Calculated properties

Task: estimate the binary-encounter-Bethe (BEB) theory on G0W0 levels//ωB97X-D3(BJ) result for gaseous SnMe(NMe2)2 (name: bis(dimethylamido)(methyl)tin) (remark: not checked against measurements).
Answer: Maxwellian electron-impact ionization rate coefficient at T_e = 2 eV 1.4e-15 m³/s, Maxwellian electron-impact ionization rate coefficient at T_e = 3 eV 8.1e-15 m³/s, Maxwellian electron-impact ionization rate coefficient at T_e = 5 eV 4.2e-14 m³/s and Maxwellian electron-impact ionization rate coefficient at T_e = 10 eV 2e-13 m³/s

Task: estimate the r2SCAN meta-GGA result for substitutional Co in diamond (C) (total spin moment of 0 μB in the +1 charge state and 1 μB in the 0 charge state) (remark: such barriers missed their lab check, and real ones can be far lower).
Answer: hole capture barrier from Marcus theory (initial charge state 0) 1.96 eV

Q: What does RPBE on rescaled r2SCAN geometries give for a P interstitial in iridium oxide IrO₂ (space group P4₂/mnm, no. 136) (in 1 bar PH₃ + 1 bar H₂, provided no compound precipitates) (remark: not checked against measurements)?
A: The common logarithm of the equilibrium P-to-host atom ratio in solid solution at 100 °C is -28.3, the common logarithm of the equilibrium P-to-host atom ratio in solid solution at 400 °C is -15.7 and the common logarithm of the equilibrium P-to-host atom ratio in solid solution at 800 °C is -9.7.

Task: estimate the r2SCAN + harmonic transition-state theory result for regular Si-O bonding site near the all-amorphous interface of La₂O₃ on SiO₂ (2.7 Å into the amorphous SiO2 from interface 1, total charge 0, reaction: Si-O + HCl → Si-Cl + H-O) (remark: one path at one site in one model; only H's modes are counted; no tunnelling; not checked against measurements).
Answer: forward kinetic isotope effect, k_H/k_D, at 125 °C 1.9, forward kinetic isotope effect, k_H/k_D, at 400 °C 1.7, KIE (k_H/k_D) of the reverse reaction at 125 °C 3.2 and KIE (k_H/k_D) of the reverse reaction at 400 °C 2.2

Task: estimate the r2SCAN+rVV10 result for single Hf atom on freestanding 1T-HfS₂ monolayer with two S vacancies at nearest sites on opposite faces (remark: not checked against measurements; a trap on the path costs more to leave; assumes that the spin changes freely).
Answer: out-of-plane migration barrier through the layer from the landing site 1.80 eV

Task: estimate the r2SCAN + T-matrix and Boltzmann transport result for Na on Ga's site in zinc-blende GaSb (space group F-43m) (charge -2, Na relaxed off the site, like an interstitial beside a vacancy, no free-carrier scattering) (remark: this method missed its lab check on dopants that give free carriers; the defect's scattering is probably a little low).
Answer: threshold defect concentration (10% decrease in lattice thermal conductivity κ_lat, 300 K) 2.1e+18 per cm³ and threshold defect concentration (50% decrease in lattice thermal conductivity κ_lat, 300 K) 3.2e+19 per cm³

Task: estimate the PBEsol on r2SCAN geometries result for an added Rh atom in a-TiSi₂O₆ (charge state +1, averaged over cells) (remark: not checked against measurements; a learned potential made the glass).
Answer: E_m for migration 10 Å away from the lowest-energy site 1.27 eV

Task: estimate the r2SCAN meta-GGA result for an isolated [110] wire in vacuum, 0.65 nm in diameter, of tantalum silicide Ta₂Si (space group I4/mcm, no. 140) (18-atom Ta₁₂Si₆ repeat unit) (remark: magnetic here, unlike the bulk, perhaps spuriously).
Answer: max. site magnetic moment 0.24 μ_B, min. on-site moment μ_min (negative if antiparallel to μ_max) -0.24 μ_B and sum of local magnetic moments per 18-atom cell 0.00 μ_B

Task: estimate the r2SCAN+rVV10 result for an O atom (in CH5O3Si; bonded to H and O; accepting an H bond from O, donating an H bond to O) of the adsorbed product of the step O-SiH2Me* + O3 → O-SiHMe(OOOH)* (earlier: SiH3Me binds at O-H and loses H as H2) on α-cristobalite SiO2(101) with 4.9 single silanols per nm² (coverage 0.61 per nm²) (remark: the product may have lower forms).
Answer: bonded O–H distance 0.98 angstrom, r(O-O) 1.42 angstrom, H···acceptor distance of the hydrogen bond accepted from O 1.87 angstrom, H···O distance of the donated hydrogen bond 1.85 angstrom and height relative to the topmost heavy atom of the surface before adsorption 1.4 angstrom

Q: What does r2SCAN ΔSCF give for a complex of substitutional S on the O site and substitutional C on the O site in baddeleyite-type HfO₂ (charge +2, on the O site with 3 Hf at 2.04 to 2.14 Å, atom: S with 1 C at 1.84 Å and 6 Hf at 2.41 to 3.35 Å, part of the defect) (remark: such values missed their lab check, which had only other elements)?
A: The S 2p core-level binding energy shift relative to substitutional S on the O site in charge state 0 is 1.76 eV, the initial-state S 2p binding-energy shift with respect to the S_O defect with charge 0 is 1.86 eV and the final-state relaxation contribution to the S 2p BE shift (reference: S on the O sublattice at charge 0) is -0.10 eV.

Task: estimate the DFT (PBEsol) result for a Zn interstitial in gallium phosphide GaP (in the lowest-energy configuration along its migration path) (remark: a rival form or path lies close; not checked against measurements).
Answer: lowest principal elastic dipole moment at charge 0 (positive sign: defect expands the lattice) 7.7 eV, median of the three elastic dipole tensor eigenvalues for the defect with charge 0 (positive when the crystal tends to expand) 7.7 eV and highest principal component of the elastic dipole tensor, P_max (charge state 0, positive for expansion of the host) 9.2 eV

Q: What does RPBE//r2SCAN+rVV10 give for the reaction Si-H* + Cu(hfac)2 → Si-Cu(hfac)* + Hhfac (ligand exchange on a hydrogen-ended surface) on H-terminated Si(100)-(2×1) with one H per dimer atom (lateral cell area of 1.18 nm²) (remark: not checked against measurements)?
A: The adsorption energy before reaction (negative if bound) is 0.61 eV, the reaction energy ΔE, separated reactants → separated products is 0.58 eV, the best-site reaction energy including product desorption, from separated reactants to separated products (best of the sites found) is 0.51 eV, the ΔE_rxn from the separated reactants to the adsorbed products, prior to desorption is 0.94 eV and the energy of desorption of the gaseous product is -0.36 eV.